Calculated properties

formula; space group; method; remark; ΔE_mix vs. Fd-3m TiS2 and Fd-3m HfS2 [meV/atom]
ordered Hf0.25Ti0.75S2; R-3m, rhombohedral; DFT-HSE06; doubtful: it includes the strain energy of another functional's geometry; 8.239